Calculations on a Si–Ca defect pair (Si_{Al}–Ca_{Al}) in α-Al2O3 (charge +2, spin 1, about C1 symmetry, nucleus: Ca with 6 O at 2.07 to 2.35 Å, part of the defect, 4.13 Å from the atom with the most spin) with DD-PBE0 on HSE06 geometries (remark: the isotropic part lacks core polarization) yield a ⁴³Ca Fermi-contact hyperfine constant of -12.6 MHz and an anisotropic ⁴³Ca hyperfine constant b (A∥ = a + 2b) of -1.62 MHz.